Computed values

[GGA-PBEsol] LaRhGe3 in I4mm, No. 107, on the lattice of LaCoGe3: DOS near EF (about ±0.2 eV) = 0.313 states/eV per atom
[GGA-PBEsol] PrRuSi in P4/nmm, No. 129, on the lattice of PrCoSi: calculated E_gap = 0.00 eV
[r2SCAN meta-GGA] ordered Sn0.5Ge0.25Si0.25 in P-4m2, No. 115: a-axis lattice constant = 4.294 Å, c lattice constant = 6.061 Å, density ρ = 5.026 g/cm^3, ⟨dNN⟩ = 2.620 Å, shortest Sn–X distance (X in the first shell) = 2.613 Å, longest center-to-vertex distance in the Sn coordination polyhedron = 2.643 Å
[PET-OMat-S (machine-learned potential)] cadmium diarsenide in I4122, No. 98, -0.8% uniaxial strain along [110]: cell volume per atom = 26.5 Å3/atom
[PET-OMAD-S (machine-learned potential)] YSc2GaN4 in Pmmm, No. 47: ΔEf = -1.49 eV per atom
[HSE06 hybrid DFT] Ba2SrIn in P4mm, No. 99: lowest ω_opt(Γ) (< 0 if imaginary) = 33.18 cm⁻¹
[mTASK] SrAl2Te2Se2 in Pnc2, No. 30: effective mass of electrons = 0.38 m₀
[r2SCAN meta-GGA] germanium diselenide in I-42d, No. 122, -1.5% biaxial strain in the (110) plane: lattice strain perpendicular to the (110) planes = 1.598 %
[r2SCAN meta-GGA] Nb2AlN in R-3m, No. 166: basal-plane ρλ = 10.81 10⁻¹⁶ Ω m², product of resistivity and electron mean free path along the c direction = 33.29 10⁻¹⁶ Ω m²
[GGA-PBEsol] YInOSe2 in P4/nmm, No. 129: effective mass of electrons = 0.16 m₀
[PET-OMAD-S (machine-learned potential)] GeHf3O8 in P2/m, No. 10 (remark: without LO-TO splitting): highest Γ-point phonon frequency = 781 cm⁻¹
[r2SCAN meta-GGA] TiAuZn in P-3m1, No. 164, on the lattice of TiRhZn: calculated E_gap = 0.00 eV
[HSE06 hybrid DFT] Hf3SiC in Pm-3m: calculated E_gap = 0.00 eV
[LDA (VWN)] Y4ZnGe3 in P4/mmm: DOS near EF (about ±0.2 eV) = 0.778 states/eV per atom
[r2SCAN meta-GGA] La3Y3InGa2Ge3 in C2, No. 5: cell volume per atom = 26.3 Å3/atom
[vdW-DF3-opt1] HfTiNbCu in P4mm, No. 99, on the lattice of HfTiNbAu: DOS near EF (about ±0.2 eV) = 1.242 states/eV per atom, ⟨vF⟩ = 3.064 10⁵ m/s